| formula | space group | system | theory | result | experiment |
|---|---|---|---|---|---|
| orthorhombic Al2BeS4 | No. 62 | - | r2SCANh | formation energy -1.19 eV/atom | - |
| tetragonal TcK2OCl4 | No. 123 | - | HSE06 | calculated least direct gap 2.19 eV | - |
| cubic PdCsF3 | No. 221 | - | HSE06 | calculated least direct gap 3.98 eV; density 5.80 g/cm³ | - |
| Hg2MnI6 | P42/nmc | - | r2SCAN+U+rVV10 | density 5.64 g/cm³; energy above competing phases 23 meV/atom | - |
| orthorhombic Mn2BeO4 | No. 62 | - | r2SCAN+U | largest atomic moment 3.32 μB; magnetisation 0.00 T; lead of parallel spins over the best other order -49 meV per magnetic atom | - |
| monoclinic WPbBa2O6 | No. 14 | - | r2SCAN | volume 16.2 Å³/atom | - |
| orthorhombic Mo2BeO4 | No. 46 | - | r2SCAN+U | largest atomic moment 1.48 μB; magnetisation 0.00 T | - |
| Cd6RhCl3 | R-3c | - | r2SCAN+rVV10 | density 5.96 g/cm³; cohesive energy 2.11 eV/atom; states at Fermi level 0.085 per eV per atom | - |
| monoclinic Cr2NiS4 | No. 12 | - | r2SCAN | volume 16.3 Å³/atom | - |
| monoclinic CuCs4O4 | No. 12 | - | r2SCAN+rVV10 | calculated band gap 0.34 eV | - |
| tetragonal AlP3O9 | No. 96 | treated as non-magnetic | r2SCAN+rVV10 | density 2.11 g/cm³; cohesive energy 5.63 eV/atom | AlP3O9 (tetragonal): density = 2.78 g/cm³ |
| monoclinic YLuNa2O4 | No. 15 | - | HSE06 | calculated least direct gap 5.73 eV; density 5.86 g/cm³; energy above competing phases -1 meV/atom | - |
| trigonal ScYSeS | No. 156 | - | PBE | magnetic moment 0.00 μB/atom | - |
| orthorhombic NpCuRbS3 | No. 63 | - | r2SCAN | magnetic moment 0.50 μB/atom | - |
| monoclinic Mo3S4 | No. 11 | - | r2SCAN | density 5.97 g/cm³; energy above competing phases 144 meV/atom; cohesive energy 4.80 eV/atom; states at Fermi level 0.29 per eV per atom | Mo3S4 (R-3): density = 5.2 g/cm³ (X-ray density from lattice parameters) |
| Ag2PS3 | P-31m | - | HSE06 | calculated least direct gap 2.17 eV | - |
| monoclinic PdBa8Te5O24 | No. 11 | - | r2SCAN | volume 15.1 Å³/atom | - |
| cubic OsMoWTi | No. 216 | - | r2SCAN | energy above competing phases 61 meV/atom | - |
| pavonite (Bi3AgS5) | - | - | r2SCAN+D4 | density 6.73 g/cm³; energy above competing phases -3 meV/atom | density = 6.79 g/cm³ (pavonite, X-ray density from cell) |
| triclinic CrCoF6 | No. 2 | start: HSE06 | DFT (HSE06) | band gap of the HSE06 run from which G0W0 starts 2.56 eV | - |
| Pb5V2O10 | P1 | - | PBE | density 6.43 g/cm³; energy above competing phases 45 meV/atom; cohesive energy 5.01 eV/atom | - |
| orthorhombic Cr3BC | No. 63 | - | PBE | magnetic moment 0.00 μB/atom | - |
| MgIr2Pt2Zn3 | P4/mmm | - | r2SCAN | formation energy -0.48 eV/atom | - |
| MgNiGe | P4/nmm | - | r2SCAN+rVV10 | density 5.59 g/cm³; energy above competing phases 30 meV/atom; cohesive energy 3.93 eV/atom; states at Fermi level 0.56 per eV per atom | - |